r²SCAN gives Si on Hf's site next to interstitial O in monoclinic HfO2 (P21/c) (charge +1, at a 3-fold site of O, C1 symmetry) a length of the defect's O-O bond of 1.354 angstrom, a ⟨d(Si–O)⟩ over 2 O neighbors of the defect Si of 1.756 angstrom and a total magnetic moment (spin contribution) of 1 μB. HSE06 at r2SCAN's lattice predicts that a zirconium-for-indium substitution neighboring a native oxygen interstitial in bixbyite In<sub>2</sub>O<sub>3</sub> (defect charge +1, C1 point symmetry) has a length of the defect's O-O bond of 1.440 angstrom.